DFT results

| Formula | Space group | Case | Method | Volume [Å³ per atom] |
|---|---|---|---|---|
| Ti$_2$W$_3$ | No. 166 | (0001) in-plane biaxial strain of +3% | LDA | 15.7 |
| SrCuAgGeS3Se | P1 | at 8 GPa | r2SCAN | 19.4 |
| AlTe (aluminum monotelluride) | No. 166 | - | PET-OMAD-S+D3(BJ) (machine-learned potential) | 28.8 |
| Ni4CuAgAl2 | Cmmm | - | r2SCAN-L | 12.2 |
| LaRh3Ga2 | P6/mmm | - | HSE06 | 17.4 |
| Au2ZnGeTe4 | I-4 | - | HISS | 29.4 |
| Mg$_2$CdZnTe$_4$ | No. 115 | (110) in-plane biaxial strain of +1% | r2SCAN | 33.0 |
| LiCaCoH6 | F-43m | - | PBEsol | 8.3 |